With r2SCAN with semicore states, we obtain for an O atom (bonded to 1 Ga and 3 Zn at 1.86 to 2.09 Å) in amorphous indium gallium zinc oxide with an atomic ratio of In:Ga:Zn = 2:1:3 (defect-free, quenched sample 4) (remark: such values missed their lab check; a learned potential made the glass) a ¹⁷O QCC (C_Q) of -1.96 MHz.
Calculations on an O atom (bonded to 4 In at 2.10 to 2.29 Å) in amorphous In-Zn-O with In:Zn = 5:1 (defect-free, quenched sample 4) with LAK on r2SCAN geometries (remark: such values missed their lab check; a learned potential made the glass) yield a ¹⁷O QCC (C_Q) of 3.07 MHz.
Calculations on an O atom (bonded to 1 Ga and 2 Zn; 3.44 Å from the defect) at an O vacancy with one H 3.9 Å away (charge -1; as H on metal; the missing O was bonded to 4 Zn; the metals nearest to the vacant site are Zn at 1.6 Å, Zn at 1.8 Å, Zn at 1.9 Å, Zn at 2.1 Å and Zn at 2.9 Å) in amorphous Ga-Zn-O with Ga:Zn = 1:2 with r²SCAN (remark: such values missed their lab check; a learned potential made the glass; it may ionize in a larger cell; metals trap two of the electrons, and in HSE06 such forms are almost never as stable as charge +1) yield a ¹⁷O QCC (C_Q) of 3.91 MHz and an asymmetry ηQ of the quadrupole coupling tensor of 0.85.
With r2SCAN with semicore states, we obtain for an O atom (bonded to 2 In and 2 Ga at 1.90 to 2.22 Å) in amorphous In-Ga-O with In:Ga = 2:1 (defect-free, quenched sample 8) (remark: such values missed their lab check; a learned potential made the glass) a ¹⁷O QCC (C_Q) of 2.50 MHz.
With HSE06 on r2SCAN geometries, we obtain for an O atom (bonded to 1 Ga and 2 Zn; 2.86 Å from the defect) at interstitial H (charge -1; as H on metal; nearest metals Ga at 1.6 Å, Zn at 1.7 Å, Zn at 2.7 Å, Ga at 2.7 Å and Ga at 3.2 Å) in amorphous Ga-Zn-O with Ga:Zn = 1:1 (remark: such values missed their lab check; a learned potential made the glass; usually not the lowest form at this charge; includes a lasting rearrangement of the glass) a ¹⁷O QCC (C_Q) of 5.00 MHz.
Calculations on an O atom (bonded to 1 In and 2 Ga; 2.91 Å from the defect) at an O vacancy (charge +2; the missing O was bonded to 1 In and 2 Ga; nearest metals Ga at 1.9 Å, Ga at 2.3 Å, In at 2.5 Å, In at 3.0 Å and Ga at 3.2 Å) in amorphous indium gallium zinc oxide with an atomic ratio of In:Ga:Zn = 2:3:1 with LAK on r2SCAN geometries (remark: such values missed their lab check; a learned potential made the glass) yield a ¹⁷O QCC (C_Q) of 4.65 MHz.
Calculations on an O atom (bonded to 1 In and 3 Zn; 3.29 Å from the defect) at interstitial H (charge +1; as a hydroxyl; nearest metals Zn at 2.4 Å, Ga at 2.4 Å, In at 2.6 Å, In at 2.6 Å and In at 2.7 Å) in amorphous indium gallium zinc oxide with an atomic ratio of In:Ga:Zn = 1:2:1 with HSE06 on r2SCAN geometries (remark: such values missed their lab check; a learned potential made the glass) yield a ¹⁷O QCC (C_Q) of -2.26 MHz.
Calculations on an O atom (bonded to 2 Ga and 1 Zn; 3.47 Å from the defect) at an O vacancy (charge 0; the missing O was bonded to 3 Ga; nearest metals Ga at 1.6 Å, Ga at 1.7 Å, Ga at 2.3 Å, Ga at 3.2 Å and Ga at 3.3 Å) in amorphous Ga-Zn-O with Ga:Zn = 5:1 with HSE06 on r2SCAN geometries (remark: such values missed their lab check; a learned potential made the glass; includes a lasting rearrangement of the glass; the sign means little, as η is near 1) yield a ¹⁷O QCC (C_Q) of -4.40 MHz.
Calculations on an O atom (bonded to 1 In and 2 Ga at 1.89 to 2.13 Å) in amorphous In-Ga-O with In:Ga = 1:5 (defect-free, quenched sample 7) with r2SCAN with semicore states (remark: such values missed their lab check; a learned potential made the glass) yield a ¹⁷O QCC (C_Q) of 5.61 MHz.
With LAK on r2SCAN geometries, we obtain for an O atom (bonded to 2 In and 2 Zn at 1.96 to 2.23 Å) in amorphous In-Zn-O with In:Zn = 1:1 (defect-free, quenched sample 7) (remark: such values missed their lab check; a learned potential made the glass) a ¹⁷O QCC (C_Q) of 4.46 MHz.
With r²SCAN, we obtain for an O atom (bonded to 3 In and 1 Zn; 2.69 Å from the defect) at interstitial H (charge -1; as H on metal; nearest metals Zn at 1.7 Å, In at 1.9 Å, In at 2.7 Å, In at 3.3 Å and Ga at 3.3 Å) in amorphous indium gallium zinc oxide with an atomic ratio of In:Ga:Zn = 5:1:3 (remark: such values missed their lab check; a learned potential made the glass; usually not the lowest form at this charge) a ¹⁷O QCC (C_Q) of 2.45 MHz and an asymmetry ηQ of the quadrupole coupling tensor of 0.52.
Calculations on an O atom (bonded to 1 In, 2 Ga and 1 Zn; 3.21 Å from the defect) at interstitial H (charge -1; as a hydroxyl; nearest metals Zn at 2.4 Å, Ga at 2.5 Å, In at 2.6 Å, Zn at 2.7 Å and Zn at 2.7 Å) in amorphous indium gallium zinc oxide with an atomic ratio of In:Ga:Zn = 1:4:1 with r²SCAN (remark: such values missed their lab check; a learned potential made the glass; it may ionize in a larger cell; metals trap two of the electrons, and in HSE06 such forms are almost never as stable as charge +1) yield a ¹⁷O QCC (C_Q) of 3.88 MHz and an asymmetry ηQ of the quadrupole coupling tensor of 0.77.
With HSE06 on r2SCAN geometries, we obtain for an O atom (bonded to 3 Ga; 2.61 Å from the defect) at an O vacancy (charge 0; the missing O was bonded to 2 Ga and 1 Zn; nearest metals Ga at 1.2 Å, Ga at 1.5 Å, Zn at 2.7 Å, Ga at 3.5 Å and Zn at 3.6 Å) in amorphous Ga-Zn-O with Ga:Zn = 2:1 (remark: such values missed their lab check; a learned potential made the glass; includes a lasting rearrangement of the glass) a ¹⁷O QCC (C_Q) of 5.67 MHz.
Calculations on an O atom (bonded to 3 In and 1 Zn; to 3 In without the defect; 1.71 Å from the defect) at interstitial H (charge +1; as a hydroxyl; nearest metals Zn at 2.3 Å, Zn at 2.4 Å, In at 2.7 Å, Zn at 2.9 Å and In at 2.9 Å) in amorphous In-Zn-O with In:Zn = 2:1 with LAK on r2SCAN geometries (remark: such values missed their lab check; a learned potential made the glass) yield a ¹⁷O QCC (C_Q) of -1.33 MHz.
Calculations on an O atom (bonded to 3 Ga at 1.85 to 2.00 Å) (the higher in coupling of 2 such) in a-Ga2O3 (defect-free, quenched sample 5) with r2SCAN with semicore states (remark: such values missed their lab check; a learned potential made the glass) yield a ¹⁷O QCC (C_Q) of 6.28 MHz.
Calculations on an O atom (bonded to 1 In, 1 Ga and 1 Zn; 1.48 Å from the defect) at interstitial H (charge -1; as a hydroxyl; nearest metals Ga at 2.3 Å, Zn at 2.6 Å, In at 2.7 Å, Ga at 2.7 Å and Ga at 3.0 Å) in amorphous indium gallium zinc oxide with an atomic ratio of In:Ga:Zn = 3:2:1 with HSE06 on r2SCAN geometries (remark: such values missed their lab check; a learned potential made the glass; it may ionize in a larger cell; metals trap two of the electrons, and in HSE06 such forms are almost never as stable as charge +1; the sign means little, as η is near 1) yield a ¹⁷O QCC (C_Q) of -2.90 MHz.
Calculations on an O atom (bonded to 3 Zn at 1.89 to 1.92 Å) in amorphous Ga-Zn oxide (Ga:Zn = 1:5) (defect-free, quenched sample 6) with r2SCAN with semicore states (remark: such values missed their lab check; a learned potential made the glass) yield a ¹⁷O QCC (C_Q) of 5.33 MHz.
Calculations on an O atom (bonded to 3 In at 2.05 to 2.07 Å) in a-In2O3 (defect-free, quenched sample 5) with LAK on r2SCAN geometries (remark: such values missed their lab check; a learned potential made the glass) yield a ¹⁷O QCC (C_Q) of 5.88 MHz.
With r²SCAN, we obtain for an O atom (neighbours Zn at 1.98 Å (which has 4 O), Zn at 2.01 Å (3 O), In at 2.14 Å (6 O), In at 2.15 Å (6 O); 2.64 Å from the defect) at an O vacancy holding one H (charge -1; as H on metal; the missing O was bonded to 4 Zn; nearest metals Zn at 1.7 Å, Zn at 1.7 Å, Zn at 1.9 Å, Zn at 2.3 Å and Zn at 3.2 Å) in amorphous In-Zn-O with In:Zn = 1:2 (remark: such values missed their lab check; a learned potential made the glass; it may ionize in a larger cell; metals trap two of the electrons, and in HSE06 such forms are almost never as stable as charge +1) a ¹⁷O QCC (C_Q) of 1.87 MHz and an asymmetry ηQ of the quadrupole coupling tensor of 0.39.
Calculations on an O atom (bonded to 3 In and 1 Zn; 2.66 Å from the defect) at interstitial H (charge +1; as a hydroxyl; nearest metals Zn at 2.4 Å, In at 2.6 Å, In at 2.7 Å, Zn at 2.9 Å and Zn at 3.0 Å) in amorphous indium gallium zinc oxide with an atomic ratio of In:Ga:Zn = 1:1:2 with r²SCAN (remark: such values missed their lab check; a learned potential made the glass) yield a ¹⁷O QCC (C_Q) of 2.49 MHz and an asymmetry ηQ of the quadrupole coupling tensor of 0.31.
Calculations on an O atom (bonded to 4 In at 2.25 to 2.40 Å) in amorphous indium gallium zinc oxide with an atomic ratio of In:Ga:Zn = 10:1:1 (defect-free, quenched sample 6) with LAK on r2SCAN geometries (remark: such values missed their lab check; a learned potential made the glass) yield a ¹⁷O QCC (C_Q) of -2.88 MHz.
With r2SCAN with semicore states, we obtain for an O atom (bonded to 4 Zn at 1.90 to 2.05 Å) in amorphous indium gallium zinc oxide with an atomic ratio of In:Ga:Zn = 5:1:6 (defect-free, quenched sample 6) (remark: such values missed their lab check; a learned potential made the glass; the sign means little, as η is near 1) a ¹⁷O QCC (C_Q) of 3.01 MHz.
With HSE06 on r2SCAN geometries, we obtain for an O atom (bonded to 2 In and 1 Zn; 3.95 Å from the defect) at an O vacancy with one H 3.7 Å away (charge -1; as H on metal; the missing O was bonded to 1 In, 1 Ga and 1 Zn; the metals nearest to the vacant site are In at 2.2 Å, In at 2.6 Å, Ga at 3.3 Å, Zn at 3.6 Å and Ga at 3.8 Å) in amorphous indium gallium zinc oxide with an atomic ratio of In:Ga:Zn = 2:1:1 (remark: such values missed their lab check; a learned potential made the glass; it may ionize in a larger cell; metals trap two of the electrons, and in HSE06 such forms are almost never as stable as charge +1; includes a lasting rearrangement of the glass) a ¹⁷O QCC (C_Q) of 5.17 MHz.
Calculations on an O atom (bonded to 1 In and 2 Ga; to 2 In and 2 Ga without the defect; 1.93 Å from the defect) at an O vacancy (charge +2; the missing O was bonded to 2 In and 1 Ga; nearest metals In at 2.0 Å, Ga at 2.1 Å, In at 2.7 Å, Zn at 3.1 Å and Ga at 3.1 Å) in amorphous indium gallium zinc oxide with an atomic ratio of In:Ga:Zn = 4:1:1 with HSE06 on r2SCAN geometries (remark: such values missed their lab check; a learned potential made the glass; the sign means little, as η is near 1) yield a ¹⁷O QCC (C_Q) of -4.10 MHz.
With LAK on r2SCAN geometries, we obtain for an O atom (bonded to 1 In and 3 Zn; 3.28 Å from the defect) (the lower in coupling of 2 such) at an O vacancy with one H 3.7 Å away (charge -1; as H on metal; the missing O was bonded to 4 Zn; the metals nearest to the vacant site are Zn at 1.3 Å, Zn at 1.7 Å, Zn at 1.7 Å, Zn at 2.8 Å and In at 3.3 Å) in amorphous In-Zn-O with In:Zn = 1:3 (remark: such values missed their lab check; a learned potential made the glass; it may ionize in a larger cell; metals trap two of the electrons, and in HSE06 such forms are almost never as stable as charge +1; includes a lasting rearrangement of the glass) a ¹⁷O QCC (C_Q) of -2.69 MHz.
With HSE06 on r2SCAN geometries, we obtain for an O atom (bonded to 3 In and 1 Zn; 3.52 Å from the defect) at an O vacancy with one H 2.3 Å away (charge -1; as H on metal; the missing O was bonded to 3 In and 1 Ga; the metals nearest to the vacant site are Ga at 1.8 Å, In at 2.1 Å, In at 2.3 Å, In at 2.7 Å and Zn at 3.0 Å) in amorphous indium gallium zinc oxide with an atomic ratio of In:Ga:Zn = 3:1:2 (remark: such values missed their lab check; a learned potential made the glass; the structure isn't a minimum in HSE06; it may ionize in a larger cell; metals trap two of the electrons, and in HSE06 such forms are almost never as stable as charge +1) a ¹⁷O QCC (C_Q) of -3.51 MHz.
With r2SCAN with semicore states, we obtain for an O atom (bonded to 2 In and 2 Ga at 1.83 to 2.37 Å) in amorphous In-Ga oxide (In:Ga = 3:1) (defect-free, quenched sample 5) (remark: such values missed their lab check; a learned potential made the glass; the sign means little, as η is near 1) a ¹⁷O QCC (C_Q) of -2.92 MHz.
With LAK on r2SCAN geometries, we obtain for an O atom (bonded to 3 Ga at 1.88 to 1.95 Å) in amorphous In-Ga-O with In:Ga = 1:2 (defect-free, quenched sample 3) (remark: such values missed their lab check; a learned potential made the glass) a ¹⁷O QCC (C_Q) of 5.90 MHz.
Calculations on an O atom (bonded to 2 In and 1 Zn; 2.96 Å from the defect) at an O vacancy with one H 3.6 Å away (charge -1; as H on metal; the missing O was bonded to 2 In and 2 Zn; the metals nearest to the vacant site are In at 1.8 Å, In at 2.1 Å, Zn at 2.3 Å, Zn at 2.4 Å and In at 3.5 Å) in amorphous indium gallium zinc oxide with an atomic ratio of In:Ga:Zn = 1:1:4 with HSE06 on r2SCAN geometries (remark: such values missed their lab check; a learned potential made the glass; it may ionize in a larger cell; metals trap two of the electrons, and in HSE06 such forms are almost never as stable as charge +1) yield a ¹⁷O QCC (C_Q) of 5.64 MHz.
Calculations on an O atom (bonded to 1 In, 1 Ga and 2 Zn; 3.85 Å from the defect) at interstitial H (charge -1; as a hydroxyl; nearest metals Ga at 2.3 Å, Zn at 2.5 Å, Zn at 3.0 Å, In at 3.2 Å and Zn at 3.4 Å) in amorphous In-Ga-Zn oxide (In:Ga:Zn = 1:3:2) with LAK on r2SCAN geometries (remark: such values missed their lab check; a learned potential made the glass; metals trap two of the electrons, and in HSE06 such forms are almost never as stable as charge +1) yield a ¹⁷O QCC (C_Q) of 3.62 MHz.
Calculations on an O atom (bonded to 2 In, 1 Ga and 1 Zn at 1.85 to 2.25 Å) in amorphous In-Ga-Zn oxide (In:Ga:Zn = 3:1:1) (defect-free, quenched sample 8) with LAK on r2SCAN geometries (remark: such values missed their lab check; a learned potential made the glass) yield a ¹⁷O QCC (C_Q) of 2.48 MHz.
With LAK on r2SCAN geometries, we obtain for an O atom (bonded to 2 In and 2 Ga at 1.87 to 2.33 Å) in amorphous In-Ga oxide (In:Ga = 1:1) (defect-free, quenched sample 7) (remark: such values missed their lab check; a learned potential made the glass) a ¹⁷O QCC (C_Q) of 3.49 MHz.